Computed values

vapor-phase conversion of PtF6 and SiCl3 into PtF5 and SiCl3F by an abstraction mechanism by ωB97X-D3(BJ) → Hirshfeld partial charge on the Pt atom of the first product 1.01 e, distance between the newly bonded Si and F atoms in the second product 1.58 angstrom, Mayer bond order of the new Si-F bond in the second product 1.18, Hirshfeld (stockholder) charge on the second product's Si atom 0.42 e